First-principles data

CGeSi2 (110) (I-42d), t_film = 5.3 Å; HSE03; calculated band gap 0.0 eV
Ti2CTe2 (I4/mmm), As substituting for Te, 1 in 10; LDA (remark: doubtful: it includes the strain energy of another functional's geometry); substitution energy 0.5 eV
BNbSiZr (11-20) (R3m), t_film = 5.1 Å; RPBE; density of states within about 0.2 eV of the Fermi level 0.674 states/eV per atom
CHf5N4 (110) (I4/m), t_film = 20.4 Å; vdW-DF-cx; density of states within about 0.2 eV of the Fermi level 0.276 states/eV per atom
Fe4Co (I4/m), (110) surface, 13.5 Å film; PBE; mean distance to the nearest neighbour 2.444 Å; distance between the film's outermost nuclei 12.46 Å; shortest distance between two atoms 2.386 Å
Ge3Sn (R3m), neutral hydrogen in an interstitial position, supercell of 28 atoms; rSCAN; density of states within about 0.4 eV of the Fermi level 0.135 states/eV per atom
α-silicon nitride, sulfur replacing nitrogen (site 4 of 4), 1/16 substitution; PBE+D3 (remark: doubtful: the moment doesn't fit the electron count, so bands are partly filled on this k-mesh); net spin moment of the cell 0.884 μB; largest spin moment on one atom 0.051 μB
Au3MgZn2 (P-3m1); PBEsol; Drude plasma energy (along c) 7.150 eV; resistivity times mean free path, ρλ (mean over directions) 9.939 10⁻¹⁶ Ω m²; resistivity times mean free path, ρλ (in the basal plane) 9.213 10⁻¹⁶ Ω m²; resistivity times mean free path, ρλ (along c) 11.80 10⁻¹⁶ Ω m²; energy of mixing from AuZn and AuMg in the Pm-3m structure -14.02 meV/atom; Poisson's ratio (Hill average) 0.377
ruthenium monophosphide (RuP) (Pnma), (100)-oriented surface, t_film = 8.2 Å; r2SCAN; density of states within about 0.2 eV of the Fermi level 0.740 states/eV per atom
K2TaNbO6 (P4/mmm), Cl substituting for O (next to 2 Ta), 8.33% Cl; PBEsol (remark: doubtful); calculated widest gap near the Fermi level 1.629 eV; vs observed: undoped KTa0.5Nb0.5O3 (alloy): band gap = 3.6 eV
NbO4Ti (Cmmm); PBEsol; volume 11 Å³/atom
Ti2NbN3 (Immm), (001) surface, 4.5 Å film; PBE (remark: doubtful: it includes the strain energy of another functional's geometry); surface energy 2.6 J/m2